## O vacancy with added 2 F near the interface of SiO2 on Si0.75Ge0.25(001) strained to Si, a-SiO₂ side of interface 1, d = 0.4 Å
HSE06 results
remark: one site in one model; one charge is only metastable; this method missed its lab check
transition level above valence band of Si0.75Ge0.25 (+2/0): -0.69 eV